Computed values

Within PET-MAD-S 1.6 (machine-learned potential), a neutral palladium-on-tin antisite defect (Pd_Sn) (4-fold site) in Ba2SrPd4Sn3 in P-4m2 (30-atom supercell, elemental reference states) is found to have a formation enthalpy of 1.19 eV. A neutral aluminum interstitial (Al_i) in Al4NPAs2 in Pmm2 (32-atom supercell, elemental reference states) was studied in r2SCAN, where its formation enthalpy equals 1.88 eV. Within HSE06, the neutral oxygen interstitial (O_i) in In3AlN4 in Amm2 (32-atom supercell, elemental reference states) (remark: doubtful: it includes the strain energy of another functional's geometry) is found to have a formation enthalpy of -0.34 eV. A neutral Pd-on-Sb antisite (5-fold site) in La2Pd4BiSb3 in P-4m2 (30-atom cell, from the pure elements) was studied in optPBE-vdW (remark: doubtful: it includes the strain energy of another functional's geometry), where its formation enthalpy equals 1.65 eV.